Q: What does rev-vdW-DF2 give for NbPdSi5W2 [Cm]?
A: The average volume per atom is 14 Å³/atom.

Task: estimate the MACE-MPA-0 (machine-learned potential) result for AlO7Si2Y [C2/m].
Answer: average volume per atom 11 Å³/atom

Q: What does PBE give for ordered Sn0.2Si0.8 [R3m] (+1.5% biaxial strain in the (0001) plane, other dimensions held)?
A: The computed electronic band gap is 0.2 eV.

Q: What does optB88-vdW give for PdPtSi2 [P2_1/m] (on the lattice of PdNiSi2)?
A: The DOS within ~0.2 eV of E_F is 0.232 states/eV per atom.